Task: estimate the DFT-r2SCAN result for an asymmetric Σ3 (22-1)/(001) [1-10] tilt boundary in diamond-cubic carbon (remark: not checked against measurements; a lower structure may exist).
Answer: work of separation to the crystal's plain, relaxed faces 9.87 J/m²

Task: estimate the DFT-r2SCAN result for the Σ73 (981)[-111] symmetric tilt grain boundary in fcc Al (remark: not checked against measurements; a lower structure may exist; may depend on the cell's size).
Answer: work of separation to the crystal's plain, relaxed faces 1.79 J/m²